1. single Ir adatom at an A-type step on Ir(111) with Cu in every other edge site: transition-state theory on PBEsol with r2SCAN+rVV10's prefactor (remark: the same calculation in r2SCAN+rVV10 missed its lab check on barriers; the added element's arrangement is assumed; the prefactor is assumed, and may be tenfold off) single-path rate of adatom descent at the step via atomic exchange at 25 °C 1.6e+06 s⁻¹, single-path rate of adatom descent at the step via atomic exchange at 100 °C 3e+07 s⁻¹, single-path rate of adatom descent at the step via atomic exchange at 250 °C 8.1e+08 s⁻¹, single-path rate of adatom descent at the step via atomic exchange at 400 °C 5e+09 s⁻¹
2. a single Mo adatom at a close-packed step of fcc Co(100): transition-state theory on RPBE (remark: the same calculation in r2SCAN+rVV10 missed its lab check on barriers; the adatom is metastable, as it's lower once it enters or rearranges the surface; the prefactor is assumed, and may be tenfold off) single-path rate of adatom descent at the step via atomic exchange at 25 °C 2200 s⁻¹, single-path rate of adatom descent at the step via atomic exchange at 100 °C 140000 s⁻¹, single-path rate of adatom descent at the step via atomic exchange at 250 °C 1.6e+07 s⁻¹, single-path rate of adatom descent at the step via atomic exchange at 400 °C 2.2e+08 s⁻¹
3. Al adatom at a close-packed step edge on Al(100): transition-state theory on r2SCAN+rVV10 (remark: this method missed its lab check on barriers; the prefactor is assumed, and may be tenfold off) single-path rate of adatom descent at the step via atomic exchange at 25 °C 250000 s⁻¹, single-path rate of adatom descent at the step via atomic exchange at 100 °C 8.1e+06 s⁻¹, single-path rate of adatom descent at the step via atomic exchange at 250 °C 4.3e+08 s⁻¹, single-path rate of adatom descent at the step via atomic exchange at 400 °C 3.9e+09 s⁻¹
4. one adsorbed Rh atom at a B-type step (triangular microfacet) of Rh(111) with an alternating Rh–Sn step edge: transition-state theory on PBEsol (remark: the same calculation in r2SCAN+rVV10 missed its lab check on barriers; the adatom is metastable, as it's lower once it enters or rearranges the surface; the added element's arrangement is assumed; the prefactor is assumed, and may be tenfold off) single-path rate of adatom descent at the step via atomic exchange at 25 °C 1.1e+10 s⁻¹, single-path rate of adatom descent at the step via atomic exchange at 100 °C 3.1e+10 s⁻¹, single-path rate of adatom descent at the step via atomic exchange at 250 °C 1e+11 s⁻¹
5. one adsorbed molybdenum atom at a step with a triangular microfacet (B type) on the (111) surface of gold: transition-state theory on PBEsol with r2SCAN+rVV10's prefactor (remark: the same calculation in r2SCAN+rVV10 missed its lab check on barriers; the adatom is metastable, as it's lower once it enters or rearranges the surface; the prefactor is assumed, and may be tenfold off; only a scale, as the barrier is under 3 kT) single-path rate of adatom descent at the step via atomic exchange at 25 °C 6.7e+11 s⁻¹, single-path rate of adatom descent at the step via atomic exchange at 100 °C 7.5e+11 s⁻¹, single-path rate of adatom descent at the step via atomic exchange at 250 °C 8.7e+11 s⁻¹, single-path rate of adatom descent at the step via atomic exchange at 400 °C 9.4e+11 s⁻¹
6. single Ir adatom at a square-microfacet (A-type) step on the Ru(0001) surface: transition-state theory on PBEsol (remark: the same calculation in r2SCAN+rVV10 missed its lab check on barriers; the prefactor is assumed, and may be tenfold off) single-path rate of adatom descent at the step via atomic exchange at 25 °C 700 s⁻¹, single-path rate of adatom descent at the step via atomic exchange at 100 °C 59000 s⁻¹, single-path rate of adatom descent at the step via atomic exchange at 250 °C 9.4e+06 s⁻¹, single-path rate of adatom descent at the step via atomic exchange at 400 °C 1.6e+08 s⁻¹
7. single Cu adatom at an A-type step on Cu(111) with Al in every other edge site: transition-state theory on r2SCAN+rVV10 (remark: this method missed its lab check on barriers; the added element's arrangement is assumed; the prefactor is assumed, and may be tenfold off) single-path rate of adatom descent at the step via atomic exchange at 25 °C 7.4e+07 s⁻¹, single-path rate of adatom descent at the step via atomic exchange at 100 °C 5.7e+08 s⁻¹, single-path rate of adatom descent at the step via atomic exchange at 250 °C 5.9e+09 s⁻¹, single-path rate of adatom descent at the step via atomic exchange at 400 °C 2.2e+10 s⁻¹
8. one adsorbed Mo atom at a step along the close-packed direction of Mo(110) with an alternating Mo–Ta edge: transition-state theory on RPBE with r2SCAN+rVV10's prefactor (remark: the same calculation in r2SCAN+rVV10 missed its lab check on barriers; the added element's arrangement is assumed; the prefactor is assumed, and may be tenfold off) single-path rate of adatom descent at the step via atomic exchange at 25 °C 0.13 s⁻¹, single-path rate of adatom descent at the step via atomic exchange at 100 °C 58 s⁻¹, single-path rate of adatom descent at the step via atomic exchange at 250 °C 61000 s⁻¹, single-path rate of adatom descent at the step via atomic exchange at 400 °C 2.9e+06 s⁻¹
9. single Mo adatom at a close-packed step of Ta(110): transition-state theory on PBEsol (remark: the same calculation in r2SCAN+rVV10 missed its lab check on barriers; the prefactor is assumed, and may be tenfold off) single-path rate of adatom descent at the step via atomic exchange at 25 °C 2.3e+06 s⁻¹, single-path rate of adatom descent at the step via atomic exchange at 100 °C 3.6e+07 s⁻¹, single-path rate of adatom descent at the step via atomic exchange at 250 °C 8.6e+08 s⁻¹, single-path rate of adatom descent at the step via atomic exchange at 400 °C 5e+09 s⁻¹
10. W adatom at a close-packed step edge on W(110): transition-state theory on PBEsol with r2SCAN+rVV10's prefactor (remark: the same calculation in r2SCAN+rVV10 missed its lab check on barriers; the prefactor is assumed, and may be tenfold off) single-path rate of adatom descent at the step via atomic exchange at 25 °C 6.9e-09 s⁻¹, single-path rate of adatom descent at the step via atomic exchange at 100 °C 8.5e-05 s⁻¹, single-path rate of adatom descent at the step via atomic exchange at 250 °C 3.9 s⁻¹, single-path rate of adatom descent at the step via atomic exchange at 400 °C 1500 s⁻¹